Calculated properties

Co8 Pd1 S8 (I4/mmm), Sn-for-Co substitution, substituted fraction x = 1/16; BEEF-vdW; electronic density of states near the Fermi level (within about 0.4 eV): 0.667 states/eV per atom
ordered Mg1.5Cd0.5SnO4 (C2/m), Sb-for-Sn substitution, substituted fraction x = 1/4; GGA-PBEsol; substitutional energy: 1.70 eV
As1 S5 Zr4 (C2/m); r2SCAN+D3(BJ)-ATM (remark: doubtful: it includes the strain energy of another functional's geometry); enthalpy of formation: -1.76 eV atom⁻¹
Mg1 Ni1 O2 (Pmmm), Fe-for-Ni substitution, substituted fraction x = 1/8; r²SCAN; calculated maximum gap around the Fermi energy: 1.468 eV; calculated E_LUMO − E_HOMO: 0.461 eV
Ru2GaB (P21/m), Zn substituting for Ga, 1 in 8; GGA-PBEsol; electronic density of states near the Fermi level (within about 0.4 eV): 0.421 states/eV per atom
F1 Hf18 N11 Zr6 (Cm); r2SCAN+D3(BJ)-ATM; electronic density of states near the Fermi level (within about 0.4 eV): 0.579 states/eV per atom
Ag1 Ba1 S2 Sc1 Se1 (Cmcm); MS-B86bl; harmonic mean of the directional hole effective masses: 0.598 m_0
Al1 Ga2 Ru3 (Cmmm); PET-OMAD-S (machine-learned potential); frequency of the lowest Γ-point optical mode (negative values denote imaginary frequencies): 83.93 cm^-1
Br2 Cl1 In2 K1 (I4/mmm); r²SCAN; enthalpy of formation: -1.26 eV atom⁻¹
Al2 Mo1 Ti1 (Imm2); r²SCAN (remark: doubtful: the average over energy may be far from the value at the Fermi level itself, and can even change the other way); electronic density of states near the Fermi level (within about 0.2 eV): 0.658 states/eV per atom
Ba1 P1 Ru1 Zn1(100) slab (P4/nmm), film 7.9 angstroms in thickness; HSE; work function Φ: 2.84 eV
Al2 La1 Mg1 Pt4(11-20) slab (R-3m), film 8.6 angstroms in thickness; GGA-PBEsol; electronic density of states near the Fermi level (within about 0.2 eV): 0.447 states/eV per atom
Mo2 O8 Zr1 (C2/m); GW (G0W0 from r2SCAN); optical transition energy (median): 8.299 eV
ordered Sn0.5Ge0.5SSe (P21/m), nanosheet, 1L; rVV10; cleaving energy: 0.38 J m⁻²
Cu4 Nb4 Si4 Ta1 (I4/m), Zn-for-Cu substitution, substituted fraction x = 1/8; HSE; substitutional energy: 0.24 eV
Mo3 Nb3 Pt2 (R32); r²SCAN; enthalpy of formation: -0.31 eV atom⁻¹